DFT results

amorphous InGaZnO4 (cooled at 270 K/ps), Zn atom (bonded to 4 O; 3.79 Å from the defect) at an O vacancy holding two H (charge +2; as one H on metal and a hydroxyl; the missing O was bonded to 2 In and 2 Ga; nearest metals Ga at 1.8 Å, In at 2.0 Å, Ga at 2.4 Å, In at 2.6 Å and In at 3.7 Å) | LAK on r2SCAN geometries (remark: such values missed their lab check; a learned potential made the glass) | quadrupole coupling C_Q of ⁶⁷Zn 18.0 MHz